Simulation summary

Compound  Space group  System  Theory  Remark  Result
tetragonal intermetallic Mn3Pd  I4/mmm  in the unit cell of Mn3Co  vdW-DF2  -  density of states within about 0.2 eV of the Fermi level 1.220 states/eV per atom
tetragonal beryllium copper fluoride BeCu2F4  I-42m  -  SCAN  -  energy of formation -2.03 eV per atom
AgCu3Ga3  I4mm  -  r2SCAN+SOC  -  energy of formation 0.01 eV per atom
rhombohedral strontium tin titanium oxide SrSnTi2O6  R3  -  DFT (LDA)  -  hole mass (harmonic mean over directions) 1.028 m_e
rhombohedral intermetallic Ti2CuAl2  R3m  -  SevenNet-0 (machine-learned potential)  -  bulk modulus 106 GPa
Ga7NP6  I-4m2  -  DFT (PBEsol)  -  hole mass (harmonic mean over directions) 0.209 m_e
tetragonal intermetallic Nb3Ru4Cu  I4/mmm  -  hybrid DFT (HSE06)  -  density of states within about 0.2 eV of the Fermi level 0.194 states/eV per atom
orthorhombic intermetallic TiNbPt3Al3  Pmm2  -  BLYP  doubtful: it includes the strain energy of another functional's geometry  energy of formation -0.63 eV per atom
ZrSnPt3Se10  P3m1  -  r2SCAN+rVV10  -  volume 22.9 Å³ per atom
orthorhombic intermetallic SrPd2In  Pmma  biaxially strained by -2% in the (001) plane  PET-MAD-S 1.6 (machine-learned potential)  -  energy relative to the unstrained cell 6.751 meV/atom; mean in-plane stress, positive in tension -2.439 GPa
tetragonal intermetallic NiCu4  I4/mmm  -  PBEsol+SOC  -  density of states within about 0.2 eV of the Fermi level 0.541 states/eV per atom
tetragonal barium vanadium nickel phosphide BaVNiP2  I-4m2  -  DFT (PBEsol)  -  density of states within about 0.2 eV of the Fermi level 0.450 states/eV per atom; spin polarisation near the Fermi level 50.21 %; shear modulus (Hill average) 47.30 GPa; Young's modulus (Hill average) 119.0 GPa; elastic constant C11 157.7 GPa; elastic constant C12 53.08 GPa
orthorhombic intermetallic Sc2AgMg  Cmcm  -  PET-OMat-S (machine-learned potential)  -  bulk modulus 60 GPa
monoclinic intermetallic PdAuAg2Sn6  P2  -  SCAN+rVV10  -  density of states within about 0.2 eV of the Fermi level 0.374 states/eV per atom
BaMgAg5P2  P4/mmm  -  DFT (PBEsol)  -  energy of formation -0.33 eV per atom
1T-ZrTe2  P-3m1  +1.2% shear strain between [11-20] and [1-100]  DFT (PBEsol)  -  density of states within about 0.2 eV of the Fermi level 0.322 states/eV per atom; mean Fermi velocity 4.604 10⁵ m/s